When cerium monosilicide (CeSi) (Pnma) (+0.8% [010] uniaxial strain) is calculated with DFT (PBEsol), the largest Ce–ligand distance in the first coordination shell is 3.156 Å and the average transverse strain is -0.228 %.